DFT results

Q: What does r2SCAN give for trigonal TaOs3Be8 (P3m1, no. 156)?
A: The number of interstitial electrons per formula unit is 2.01.

Q: What does r2SCAN give for La2Mg7 (R-3m)?
A: The number of interstitial electrons per formula unit is 0.50.